formula & system & method & remark & result \\
\hline
gaseous WCl(OH) & name: chloro(hydroxo)tungsten & ωB97X-D3(BJ) & a ground state's spin is unsure & W-Cl internuclear distance 2.232 angstrom; W-O internuclear distance 1.817 angstrom; Cl–W–O angle 179 ° \\
gas-phase ligand-exchange reaction WOCl$_4$ + SiH$_2$I$_2$ → WOCl$_3$I + SiH$_2$ClI & - & ωB97X-D3(BJ) & - & reacting W-Cl bond length in reactant 1 2.28 angstrom; MBO of the reacting W–Cl bond in reactant 1 1.10; Hirshfeld charge of W in the first reactant 0.69 e; d(Si–I) of the reacting bond in the second reactant 2.41 angstrom; Mayer bond order of the reacting Si-I bond in the second reactant 1.18; Hirshfeld charge of the silicon atom in the second reactant 0.24 e \\
the gas-phase protolysis WOCl4 + (CH3)2NNH2 → WO(CH3N(CH3)NH)Cl3 + HCl & - & ωB97X-D3(BJ) & - & reacting W-Cl bond length in reactant 1 2.28 angstrom; MBO of the reacting W–Cl bond in reactant 1 1.10; Hirshfeld charge of W in the first reactant 0.69 e; d(H–N) of the reacting bond in the second reactant 1.01 angstrom; Mayer bond order of the reacting H-N bond in the second reactant 0.99 \\
gas-phase reaction WCl5 + SiF(OSiH3)3 → WCl4F + SiCl(OSiH3)3 & second reactant: a molecular model of a fluoride; surface modeled: silica & ωB97X-D3(BJ) & - & reacting W-Cl bond length in reactant 1 2.30 angstrom; MBO of the reacting W–Cl bond in reactant 1 1.10; Hirshfeld charge of W in the first reactant 0.51 e; d(Si–F) of the reacting bond in the second reactant 1.58 angstrom; Mayer bond order of the reacting Si-F bond in the second reactant 1.22; partial atomic charge (Hirshfeld) on the reacting silicon of the second reactant 0.63 e \\
gas-phase ligand-exchange reaction WO$_2$Cl$_2$ + AlI$_3$ → WO$_2$ClI + AlClI$_2$ & - & ωB97X-D3(BJ) & - & reacting W-Cl bond length in reactant 1 2.25 angstrom; MBO of the reacting W–Cl bond in reactant 1 1.09; Hirshfeld charge of W in the first reactant 0.78 e; d(Al–I) of the reacting bond in the second reactant 2.43 angstrom; Mayer bond order of the reacting Al-I bond in the second reactant 1.29; Hirshfeld charge of the aluminum atom in the second reactant 0.35 e \\
the reactant complex of the gas-phase ligand exchange WOCl4 + SiH(CH3)3 → WH(O)Cl3 + SiCl(CH3)3 & singlet & ωB97X-D3(BJ) & - & length of the W–Cl bond that is cleaved in the reaction 2.30 angstrom; W–Cl Mayer BO (bond cleaved in the reaction) 1.06; length of the Si–H bond that is cleaved in the reaction 1.50 angstrom; Si–H Mayer BO (bond cleaved in the reaction) 0.67; d(W–H) for the bond formed by the reaction 2.13 angstrom; Mayer bond order for the tungsten–hydrogen bond established in the course of the reaction 0.21 \\
product complex of the gas-phase reaction WCl5 + Si(OCH3)(OSiH3)3 → W(OSi(OSiH3)3)Cl4 + CH3Cl & doublet; second reactant: a molecular model of a methoxy group; surface modeled: silica & ωB97X-D3(BJ) & - & length of the W–Cl bond that is cleaved in the reaction 2.67 angstrom; W–Cl Mayer BO (bond cleaved in the reaction) 0.37; length of the C–O bond that is cleaved in the reaction 3.08 angstrom; C–O Mayer BO (bond cleaved in the reaction) 0.00; d(W–O) for the bond formed by the reaction 1.83 angstrom; Mayer bond order for the tungsten–oxygen bond established in the course of the reaction 1.17 \\
gaseous WCl4(NMe2)2 & - & PBE0-D3(BJ) & - & coordination bond length W-Cl, central atom to ligand 2.333 angstrom; coordination bond length W-N, central atom to ligand 1.970 angstrom; intrinsic atomic orbital charge on the central W 1.40 e; q$_{Bader}$(W), central atom 2.58 e \\